## hexagonal W$_{3}$N (P6$_{3}$22), at 3 GPa
GGA-PBEsol results
atomic volume: 13 Å^3/atom

## trigonal Hf$_{2}$TaS$_{2}$Se$_{4}$ (P3m1), +1.6% uniaxial strain along [0001]
vdW-DF-C09 results
calculated band gap: 0.0 eV

## tetragonal Sr$_{2}$RuMnO$_{6}$ (I4/m)
mBEEF results
remark: not the ground state
maximum local spin moment: 2.706 Bohr magnetons

## LuTiTaO6 (P-31c), on the lattice of LaTiTaO6
MN15 results
calculated band gap: 6.7 eV

## tetragonal TaCo$_{2}$Al$_{3}$ (P4/mmm)
r²SCAN results
density of states N(E) averaged over approximately E$_{F}$ ± 0.2 eV: 0.453 states/eV per atom

## rhombohedral Ag$_{2}$MoBr$_{6}$ (R-3)
BEEF-vdW results
remark: doubtful: it includes the strain energy of another functional's geometry
ΔE$_{f}$: -0.6 eV/atom

## CuMn2Al3 (P4/mmm)
SevenNet-0 (machine-learned potential) results
atomic volume: 13 Å^3/atom

## rhombohedral Sn$_{5}$SiC$_{4}$ (R3m), at 8 GPa
r2SCAN+rVV10 results
unit cell dimension a: 3.055 Å
unit-cell parameter c: 58.27 Å
density: 7.085 g/cm³
⟨d$_{NN}$⟩: 2.159 Å
minimum first-shell distance around C: 1.495 Å
maximum first-shell bond length around carbon: 1.857 Å

## tetragonal La$_{2}$Rh$_{4}$NiAs$_{3}$ (P-4m2)
r²SCAN results
atomic volume: 18 Å^3/atom

## trigonal BaPdPO$_{6}$ (P312)
HSE results
ΔE$_{f}$: -1.5 eV/atom

## orthorhombic LiLa$_{2}$O$_{3}$H (Immm)
r²SCAN results
atomic volume: 12 Å^3/atom

## trigonal RuCo$_{4}$Ni$_{5}$ (P3m1)
PET-OMat-S (machine-learned potential) results
atomic volume: 11 Å^3/atom